Simulation summary

MgZn<sub>7</sub>Sn<sub>16</sub>O<sub>40</sub> (Fmm2); r2SCANh; volume 12.9 Å³/atom
Zr<sub>2</sub>ZnAl<sub>3</sub> (11-20) (R-3m); DFT (r2SCAN); work function 4.20 eV
Ti<sub>6</sub>Nb<sub>17</sub>MoO<sub>36</sub> (P1); r2SCAN+U (remark: the magnetic order is undecided); net moment 0.02 μB/atom
Sn<sub>7</sub>RuO<sub>16</sub> (C2); r2SCANh (remark: the magnetic order is undecided); largest atomic moment 1.21 μB; magnetisation 0.08 T; lead of parallel spins over the best other order 0.0 meV per magnetic atom
tetragonal perovskite strontium hafnate; DD-RSH-CAM with spin-orbit coupling; theoretical band gap 7.00 eV; vs lab value: SrHfO3 (cubic perovskite, Pm-3m): band gap = 6.1 eV
La<sub>2</sub>Ni<sub>21</sub>B<sub>6</sub> (110) (Fm-3m); DFT (r2SCAN); surface energy 1.84 J/m2
Ag<sub>2</sub>HgGeTe<sub>2</sub>Se<sub>2</sub> (C2); G0W0@r2SCAN (with r2SCAN's spin-orbit coupling added); theoretical least direct gap by G0W0 with spin-orbit coupling 0.37 eV; theoretical excess of the least direct gap over the band gap by G0W0 with spin-orbit coupling 0.00 eV
hexagonal chromium disilicide; hybrid DFT (HSE06); theoretical least direct gap 1.61 eV; vs lab value: smallest direct gap = 0.67 eV (optical absorption)
Ca<sub>24</sub>Ru<sub>5</sub>MoO<sub>36</sub> (P-3); DFT (r2SCAN); density 4.23 g/cm³; energy above competing phases 44 meV/atom; cohesive energy 5.59 eV/atom
Eu<sub>3</sub>H (P6<sub>3</sub>/mcm); DFT (r2SCAN); energy of formation -0.27 eV/atom
TaMnPt2 (I4/mmm), (213) surface; DFT (r2SCAN); work function 4.57 eV
LaGdO2 (I41/amd); DFT (r2SCAN); density 8.63 g/cm³; energy above competing phases 113 meV/atom; cohesive energy 6.39 eV/atom; states at Fermi level 0.45 per eV per atom
delta-molybdenum mononitride (P6<sub>3</sub>mc); DFT (r2SCAN); net moment 0.00 μB/atom
Y16TiMo15O48 (P-1); DFT (r2SCAN); volume 12.1 Å³/atom
NaSi2N3 (Cmc21); hybrid DFT (HSE06); energy of formation -1.10 eV/atom
La<sub>2</sub>Au (Pnma); DFT (r2SCAN); volume 30.6 Å³/atom